First-principles data

Formula & Space group & System & Functional & Remark & Result \\
\hline
InGaP2 & P3m1 & neutral In vacancy, 36-atom cell & DFT-HSE06 & doubtful & net spin moment of the cell 1 μB \\
PtZrS$_4$ & #156 & Nb$_{\mathrm{Zr}}$ defect, 1 out of 4 & r²SCANh & doubtful & net spin moment of the cell 0.500 μB; largest spin moment on one atom 0.276 μB \\
Li2BiNbO6 & R-3 & Zr substituting for Nb, 1 in 4 & DFT-PBEsol & doubtful: the moment doesn't fit the electron count, so bands are partly filled on this k-mesh & net spin moment of the cell 0.807 μB; largest spin moment on one atom 0.048 μB \\
Ga$_3$InSe$_4$ & #11 & v$_{\mathrm{In}}^{×}$ defect, simulation box of 32 atoms & PBE+D3(BJ) & doubtful: the moment doesn't fit the electron count, so bands are partly filled on this k-mesh & net spin moment of the cell 0.565 μB; largest spin moment on one atom 0.116 μB \\
InGa2Al3N6 & P3m1 & neutral Al vacancy (site 2 of 3), 36-atom cell & DFT-PBE & doubtful: the moment doesn't fit the electron count, so bands are partly filled on this k-mesh & net spin moment of the cell 2.75 μB; largest spin moment on one atom 0.449 μB \\
15R-SiC & R3m & neutral C interstitial, 40-atom cell & DFT-PBEsol & doubtful: the moment doesn't fit the electron count, so bands are partly filled on this k-mesh & net spin moment of the cell 0.928 μB; largest spin moment on one atom 0.139 μB \\
ZnMg$_6$O$_7$ & #12 & v$_{\mathrm{Mg}}^{×}$ defect (site 2 of 3), simulation box of 42 atoms & DFT-PBEsol & - & net spin moment of the cell 1.977 μB; largest spin moment on one atom 0.188 μB \\
CuAu-ordered AlGaN$_2$ & - & v$_{\mathrm{Ga}}^{×}$ defect, simulation box of 32 atoms & optB88-vdW & - & net spin moment of the cell 3 μB; largest spin moment on one atom 0.620 μB \\
InN & - & N$_{\mathrm{i}}^{×}$ defect, simulation box of 36 atoms & DFT-PBE & doubtful: the moment doesn't fit the electron count, so bands are partly filled on this k-mesh & net spin moment of the cell 1.549 μB; largest spin moment on one atom 0.444 μB \\
SnCs$_2$Br$_3$I$_3$ & #42 & S$_{\mathrm{I}}$ defect (site 2 of 2), doped with 16.7% sulfur & DFT-r2SCAN & - & net spin moment of the cell 1 μB; largest spin moment on one atom 0.377 μB \\
GeSi$_5$N$_8$ & #6 & v$_{\mathrm{N}}^{×}$ defect (site 5 of 8), simulation box of 28 atoms & DFT-r2SCAN & doubtful & net spin moment of the cell 0.500 μB; largest spin moment on one atom 0.036 μB \\
ZnCd$_2$MgS$_4$ & #6 & v$_{\mathrm{Mg}}^{×}$ defect, biaxially strained by -1.2% in the (001) plane ({10-10} in parent hexagonal indices), supercell of 32 atoms & DFT-PBEsol & doubtful: the moment doesn't fit the electron count, so bands are partly filled on this k-mesh & net spin moment of the cell 0.656 μB; largest spin moment on one atom 0.079 μB \\
SnSi$_3$CGe$_3$ & #8 & Nb$_{\mathrm{Sn}}$ defect, 1 out of 4 & DFT-PBE & - & net spin moment of the cell 0.995 μB; largest spin moment on one atom 0.626 μB \\
W$_2$S$_3$Se & #156 & Fe$_{\mathrm{W}}$ defect (next to 6 S), biaxial ε$_∥$ = +1% on (0001), doping level 1/8 & LDA+U & doubtful: the moment doesn't fit the electron count, so bands are partly filled on this k-mesh & net spin moment of the cell 2.125 μB; largest spin moment on one atom 2.774 μB \\
tetragonal ZrO$_2$ & - & v$_{\mathrm{Zr}}^{×}$ defect, simulation box of 24 atoms & DFT-PBEsol & - & net spin moment of the cell 4 μB; largest spin moment on one atom 0.558 μB \\
hexagonal perovskite MgCsCl$_3$ & - & Cu$_{\mathrm{i}}^{×}$ defect, simulation box of 30 atoms & DFT-PBE & - & net spin moment of the cell 1 μB; largest spin moment on one atom 0.267 μB \\
defect chalcopyrite Ga$_2$CdSe$_4$ & - & v$_{\mathrm{Ga}}^{×}$ defect (site 1 of 2), simulation box of 35 atoms & DFT (LDA) & - & net spin moment of the cell 1 μB; largest spin moment on one atom 0.095 μB \\
wurtz-stannite SnCdLi$_2$S$_4$ & - & Cl$_{\mathrm{S}}$ defect (site 2 of 3), 1 out of 16 & mBJ & - & net spin moment of the cell 1 μB; largest spin moment on one atom 0.310 μB \\
Cr$_2$VO$_6$ & #136 & Bi$_{\mathrm{V}}$ defect, 1 out of 4 & DFT-r2SCAN & - & net spin moment of the cell 20 μB; largest spin moment on one atom 2.482 μB \\
GaAl2N3 & P-3m1 & neutral N vacancy (next to 3 Al and 3 Ga), 24-atom cell & DFT-HSE06 & doubtful & net spin moment of the cell 0.500 μB; largest spin moment on one atom 0.054 μB \\
matlockite (PbFCl) & P4/nmm & In substituting for Pb, under -1.5% of biaxial strain in the (001) plane, 12.5% In & optB86b-vdW & - & net spin moment of the cell 0.999 μB; largest spin moment on one atom 0.443 μB \\
CrCuS$_2$ & #160 & S$_{\mathrm{Cu}}^{×}$ defect, 28-atom simulation cell, +3% equibiaxial strain parallel to (0001) & DFT-PBEsol & - & net spin moment of the cell 20 μB; largest spin moment on one atom 2.869 μB \\
Bi3Te2Se & P3m1 & Cl substituting for Se (site 1 of 2), 1 in 6 & PBE+D3(BJ) & doubtful & net spin moment of the cell 0.311 μB; largest spin moment on one atom 0.037 μB \\
GeSi$_2$N$_4$ & #6 & Al$_{\mathrm{Ge}}$ defect (site 1 of 2), 1 out of 4 & DFT (LDA) & doubtful & net spin moment of the cell 0.000 μB; largest spin moment on one atom 0.000 μB \\